| Crystal | Space group | Case | Functional | Remark | Result |
|---|---|---|---|---|---|
| bare Al(111) surface | - | Mo atom (in Cl3Mo; bonded to 3 Cl, and to 7 Al of the surface) of the adsorbed product of the step MoCl4* → MoCl3* + Cl* (earlier: MoCl5 dissociates at its bond to Cl), coverage 0.91 × 10¹⁴ cm⁻² | RPBE ΔSCF on r²SCAN+rVV10 geometries | its lab check passed, but had no case like this; its calibration, in a metal, may not carry over; the product may have lower forms; less sure for a transition metal in a compound | Mo 3d5/2 core-electron binding energy (CEBE) from EF on a scale anchored to one measured line 227.33 eV |
| single Rh adatom at an A-type step on Rh(111) with Cu in every other edge site | - | - | PBEsol | the added element's arrangement is assumed | distance to the closest Rh atom at the foot of the step 2.50 Å; AIM atomic charge at the step's foot -0.04 e; magnitude of the Hirshfeld spin moment at the step's foot 0.00 μ_B |
| wurtzite aluminium nitride | P6₃mc | Ga substituting for Al complexed with a N monovacancy, charge +1, atom: N with 3 Al at 1.88 to 1.90 Å and 1 Ga at 1.96 Å, 2.0 Å from the defect | r2SCAN | the vacancy's electrons may be shared out unevenly | N Bader charge q (ground state) -2.19 e; defect-induced change in the Bader charge on nitrogen 0.22 e |
| non-polar orthorhombic (Pbcn) HfO2 with Ga on 12.5% of the cation sites and Nb on 12.5% of the cation sites | - | stress-free, one quasi-random Hf24Ga4Nb4O64 cell | r²SCAN+rVV10 | not checked against measurements | shortest edge length of the pseudo-cubic unit cell 4.851 Å; second-longest pseudocubic lattice parameter 5.131 Å; long-axis lattice parameter of the pseudocubic cell 5.668 Å |
| formation of the CO⁺ fragment ion via e⁻ + Ni(CO) → Ni + CO⁺ + 2e⁻ in the gas phase | - | - | PBE0-D3(BJ)//ωB97X-D3(BJ) | not checked against measurements; the double hybrid and the other functionals disagree | thermodynamic threshold (T = 0 K) 15.37 eV |
| SiO₂(0001) (α-quartz, 9.7 geminal SiOH/nm²) | - | ordered monolayer of the aminosilane C12H29NSi (O-H* + R-SiMe2(NMe2) → O-SiMe2R* + HNMe2, R = octyl), coverage 1.95 molecules nm⁻², 2 per surface cell | rev-vdW-DF2 | - | number of gauche defects in the tails 0 per cell; average number of molecule–surface bonds 1 per molecule; average Si–O bond length (molecule–surface) 1.70 Å |
| amorphous InGaZnO₄ | - | H atom (of a hydroxyl; nearest O at 0.982 and 1.81 Å; its O has Ga at 1.91 Å (which has 5 O), In at 2.27 Å (6 O), In at 2.57 Å (6 O)) at interstitial H (charge +1; as a hydroxyl; nearest metals Ga at 2.4 Å, In at 2.5 Å, In at 2.7 Å, In at 2.9 Å and In at 3.0 Å) | LAK on r²SCAN geometries | such values missed their lab check, which had only other elements; a learned potential made the glass | electric quadrupole coupling constant C_Q of the ²H nucleus 0.239 MHz; EFG tensor asymmetry 0.08 |
| HfO₂(1̄11) (monoclinic, clean surface) | - | ordered monolayer of the carboxylic acid C11H5F17O2 (R-COOH → RCOO* + H*, R = 1H,1H,2H,2H-perfluorodecyl, H* on a surface anion), coverage 2.29 molecules nm⁻², 1 per surface cell | rev-vdW-DF2 | not checked against measurements | reaction energy per molecule relative to the uncoated surface and gas-phase molecules (negative = favorable) -3.17 eV; SAM formation energy per area vs the unfunctionalized surface and gas-phase precursor (favorable when negative) -7.3 eV/nm² |
| beta-trisilicon tetranitride | - | B substituting for Si complexed with a Si-on-N antisite, lowest-energy configuration for each charge state | DD-r²SCAN | the supercell may bias an open shell's anisotropy; not checked against measurements | change in formation energy per unit tensile biaxial strain in the (001) plane for charge state +1 with the Fermi level at the valence band maximum -464 meV/%; strain sensitivity of the defect formation energy under [100] uniaxial tensile stress, signed minimum over orientations (q = +1, Fermi level at VBM) -151 meV/%; max. dE_f/dε over orientations (uniaxial stress ∥ [100], tensile ε > 0, q = +1, EF = E_VBM) -107 meV/% |
| initially bare (110) surface of rutile TiO₂ after exchanging 0.9 oxygen atoms per square nanometer for 2 bromine atoms apiece | - | reaction O(surface) + 2 HBr(g) → 2 Br(surface) + H2O(g), lateral cell area of 1.15 nm² | r²SCAN+rVV10 | not checked against measurements; a rebuilt layer, which a real surface needn't reach; sensitive to the slab's thickness | mean energy change of the reaction on going from zero to this coverage -1.35 eV |
| gas-phase reaction Si(OMe)3(OSiH3) → Si(OMe)2(OSiH3) + OMe | - | - | a collision-limit estimate on PBE0-D3(BJ) | not checked against measurements | log10 of the upper limit to the high-pressure-limit rate constant (s⁻¹) at 200 °C -34.2; log10 of the upper limit to the high-pressure-limit rate constant (s⁻¹) at 300 °C -24.8; log10 of the upper limit to the high-pressure-limit rate constant (s⁻¹) at 400 °C -18.2 |
| a free-standing (100) film of 8 cation layers cut from tetragonal (P42/nmc) ZrO2 | - | indexed on a 3.6 × 3.6 × 5.2 Å cell, with 1 × (O replaced by 2 Cl) on each face per 37 Å² cell | r²SCAN+rVV10 | not checked against measurements; the k-mesh can miss a band edge | two-surface average ionization energy (IE) 8.25 eV; EA (average of both surfaces) 4.35 eV; calculated band-gap energy (counting any surface states) 3.89 eV |
| gaseous SnF4(PMe3) | - | - | PBE0-D3(BJ) | - | molecular dipole 9.22 D; ε_HOMO -8.48 eV; calculated HOMO–LUMO gap 6.95 eV; zero-point vibrational energy (ZPVE) 321.6 kJ mol⁻¹; S°_298 489 J/(mol K); calculated harmonic wavenumber of the strongest IR absorption band 604 cm^-1 |
| amorphous indium gallium oxide (1:2 In:Ga) with one O replaced by N | - | O position with first-shell Ga at 1.87, 1.88, 2.04 Å in the undefected host, EF at the CB minimum, (1/2)N₂ and (1/2)O₂ as energy references | HSE06 | a learned potential made the glass; not checked against measurements, and a related check on crystals missed; a single hole may be bound too weakly; one site in one model | energy of formation for charge state 0 4.37 eV |
| Si–Ge bond cleavage in SiHF₂-GeH₃ (a cluster model of SiGe) by HF in aqueous solution | - | 3 extra explicit H2O, [etchant] = 1 M, associative pathway | DLPNO-CCSD(T)/CBS//B3LYP-D4 plus ωB97M-V/SMD solvation | this method missed its lab check; in ωB97M-V/SMD it lies below a neighboring minimum, so is no barrier from that side | ΔG_TS1 referenced to the separate reactants (Si–F bond making and H transfer, T = 25 °C) 33.7 kJ mol⁻¹ |
| the reaction AlH(CH3)2* → AlH(CH3)* + CH3* on Al/Ni-terminated NiAl(110) precovered with 8.5 CO per nm² | - | 0.94 nm² cell | harmonic transition-state theory on rev-vdW-DF2 | this method missed its lab check on clean surfaces' barriers; the layer rearranges into a higher form than its reference, and a lower one may exist | log₁₀(k_−1/s⁻¹), reverse step, per site with θ = 1 for each reacting adsorbate, T = 300 °C 10.3 |